Calculated properties

crystal; symmetry; system; functional; remark; result
SrUSe2O8; P-1, #2; O-site F (site 5 of 8), site fraction 1/16; PBEsol+U; -; "net spin moment of the cell 0.999 μB; largest spin moment on one atom 0.385 μB"
MgIrZn2; I4/mmm; (100) surface, 3.8 Å film; GGA-PBEsol; -; surface energy 1.25 J/m²
double perovskite MgLa2GeO6; -; Mg-site Ir, site fraction 1/4; SOGGA; -; "calculated widest gap near the Fermi level 1.905 eV; calculated gap between filled and empty levels 0.000 eV"
Sr2CaAg3; P-3m1; (10-10) surface, 4.6 Å film; GGA-PBEsol; -; calculated band gap 0.00 eV
BaAg2Zn2; I4/mmm, #139; (100) face, 7.1 Å thick film; WC; -; surface energy 0.94 J/m²
La2InGa; P4/mmm, #123; Ga-site Sn, site fraction 1/8; optPBE-vdW; -; density of states within about 0.4 eV of the Fermi level 0.771 states/eV per atom
In2GaAl4P7; Cm, #8; neutral Ga on the Al site (site 3 of 4), 28-site supercell, all Δμ = 0 relative to the elemental phases; GGA-PBEsol; -; formation energy 0.37 eV
CaLa3Pt8; R3m, #160; -; HSE12s; -; density of states within about 0.4 eV of the Fermi level 0.430 states/eV per atom
Mn2CoO6; P-31m, #162; 2D slab, layer number N = 1; HSE03; -; calculated band gap 2.63 eV
Ag4TeS5; I4/m; -; LAK; -; volume 21.2 Å³ per atom
Ca2Cu3AlGe4; P-4m2, #115; -; HSEsol; -; "density of states within about 0.4 eV of the Fermi level 0.225 states/eV per atom; shear modulus (Hill average) 50.03 GPa; Young's modulus (Hill average) 125.4 GPa; elastic constant C11 137.8 GPa; elastic constant C12 56.98 GPa; elastic constant C13 48.51 GPa"
RbCaCl3; P4/mbm; (100) surface, 7.4 Å film; HSE; -; surface energy 0.22 J/m²
BaO2F; R3m, #160; neutral vacancy on the O sublattice (5-fold site), 32-site supercell, all Δμ = 0 relative to the elemental phases; GGA-PBEsol; -; formation energy 0.98 eV
Sc6TaO12; R-3, #148; -; SevenNet-l3i5 (machine-learned potential); -; "elastic constant C44 61.49 GPa; Poisson's ratio (Hill average) 0.334; longitudinal speed of sound in a polycrystal 6.717 km/s; transverse speed of sound in a polycrystal 3.354 km/s; elastic Debye temperature 493.3 K"
MgSc2Sn; P4/mmm, #123; neutral Sc on the Sn site, 32-atom simulation cell; r²SCAN; -; density of states within about 0.4 eV of the Fermi level 0.958 states/eV per atom
Sr5Ca3Ni4; P1, #1; -; vdW-DF2; doubtful: it includes the strain energy of another functional's geometry; energy of mixing from Ca2Ni and Sr2Ni in the C2/m structure 7.570 meV/atom
HfPt4S4Se6; C2/m, #12; neutral vacancy on the Se sublattice (site 3 of 3), 30-site supercell, all Δμ = 0 relative to the elemental phases; HSE06+D3(BJ); doubtful: it includes the strain energy of another functional's geometry; formation energy 2.67 eV
scheelite-type barium tungstate; I41/a, #88; Ba-site Ca, site fraction 1/4; DD-r2SCANH; -; "calculated widest gap near the Fermi level 7.666 eV; calculated gap between filled and empty levels 7.666 eV"
UBiTe; P4/nmm, #129; (100) face, 4.3 Å thick film; vdW-DF2; doubtful: it includes the strain energy of another functional's geometry; surface energy 0.21 J/m²
silver astatide; F-43m, #216; (110) face, 7.0 Å thick film; r2SCAN+D3(BJ); -; electron affinity 3.71 eV
spinel GeCu2O4; -; Ge-site Si, site fraction 1/4; r²SCAN; -; "lattice constant a 5.531 Å; lattice constant c 9.818 Å; mean distance from the doped site to its 4 nearest neighbours 1.648 Å; change in volume per atom -1.000 %"
MgCuZn2Se4; I-42m, #121; (100) face, 8.4 Å thick film; r²SCAN; -; density of states within about 0.2 eV of the Fermi level 0.216 states/eV per atom
Nb8Mn3Fe5; Pm-3m; -; GGA-PBEsol; -; "transverse speed of sound in a polycrystal 2.780 km/s; elastic Debye temperature 387.7 K"
YScAl4N6; Pm, #6; -; r²SCAN; doubtful: it includes the strain energy of another functional's geometry; energy of mixing from YSc5N6 and YAl5N6 in the P2/m structure 98.58 meV/atom